Computed values

Calculations on the (100) face of Co1 V7 in No. 139 (8.2 Å thick film) with r²SCAN yield a density of states within about 0.2 eV of the Fermi level of 1.076 states/eV per atom.

Calculations on Cr1 Mo2 N4 Ru1 in No. 164 with HSE06 yield a density of states within about 0.2 eV of the Fermi level of 0.512 states/eV per atom.

With optPBE-vdW, we obtain for the (100) surface of NiNbO4 in C2/m (11.4 Å film) a density of states within about 0.2 eV of the Fermi level of 0.252 states/eV per atom, a spin polarisation near the Fermi level of 21.94 % and a largest spin moment on one atom of 1.164 μB.

Calculations on VSnPtS6 in Cm with HSE06+D3(BJ) yield a density of states within about 0.2 eV of the Fermi level of 0.090 states/eV per atom, a spin polarisation near the Fermi level of 47.01 % and a largest spin moment on one atom of 1.246 μB.

Calculations on the (110) surface of TiV5Mn4 in P4/mmm (8.1 Å film) with HSE06 yield a density of states within about 0.2 eV of the Fermi level of 0.574 states/eV per atom.

Calculations on MgLaPd2 in R-3m with HSE06 yield a density of states within about 0.2 eV of the Fermi level of 0.378 states/eV per atom and a mean Fermi velocity of 6.304 10⁵ m/s.

Calculations on the (101) face of Nb4 Si1 Zn1 in No. 124 (5.9 Å thick film) with PBEsol yield a density of states within about 0.2 eV of the Fermi level of 0.993 states/eV per atom.

Calculations on the (001) face of Nb2 Sn1 in No. 139 (4.5 Å thick film) with HSE06 yield a density of states within about 0.2 eV of the Fermi level of 0.948 states/eV per atom.

Calculations on the (100) surface of YZn2Ga2 in I4/mmm (12.1 Å film) with r²SCAN yield a density of states within about 0.2 eV of the Fermi level of 0.345 states/eV per atom.

With BLYP, we obtain for the (001) face of Ca1 Sr8 in No. 139 (11.8 Å thick film) a density of states within about 0.2 eV of the Fermi level of 1.310 states/eV per atom.

With HSE12, we obtain for Al1 Ca1 Pt2 Si1 in No. 129 a density of states within about 0.2 eV of the Fermi level of 0.436 states/eV per atom.

With HISS, we obtain for the (100) face of In1 Pd2 Ti2 in No. 127 (14.7 Å thick film) a density of states within about 0.2 eV of the Fermi level of 0.485 states/eV per atom.

With PBEsol, we obtain for the (010) surface of Sc6PtCu5 in Cmmm (20.5 Å film) a density of states within about 0.2 eV of the Fermi level of 0.769 states/eV per atom.

Calculations on the (001) face of Ga1 Ti3 in No. 59 (10.2 Å thick film) with r2SCAN+rVV10+SOC yield a density of states within about 0.2 eV of the Fermi level of 0.880 states/eV per atom.

With r2SCAN+rVV10, we obtain for the (001) face of Rh3 Ti2 in No. 139 (7.5 Å thick film) a density of states within about 0.2 eV of the Fermi level of 0.959 states/eV per atom.

With r²SCAN, we obtain for Ag2 S1 Te1 in No. 36 a density of states within about 0.2 eV of the Fermi level of 0.119 states/eV per atom.